Simulation summary

Within ensemble Monte Carlo (on r²SCAN's valleys corrected by HSE06), orthorhombic Ca2SnO4 (Pbam, #55) is found to have an average electron velocity over the first 50 nm at 300 kV/cm of 1.56 10⁷ cm/s and an electron vd (300 kV/cm) of 1.61 10⁷ cm/s. monoclinic Ca3Ga2N4 (C2/c, #15) was studied in ensemble Monte Carlo (on r²SCAN's valleys corrected by HSE06), where its average electron velocity over the first 50 nm at 300 kV/cm equals 2.09 10⁷ cm/s and its electron vd (300 kV/cm) equals 1.51 10⁷ cm/s. Within ensemble Monte Carlo (on r²SCAN's valleys corrected by HSE06), tetragonal Ca4Bi2O (I4/mmm, #139) (remark: with imaginary phonons left out) is found to have an average electron velocity over the first 50 nm at 300 kV/cm of 1.27 10⁷ cm/s and an electron vd (300 kV/cm) of 0.65 10⁷ cm/s.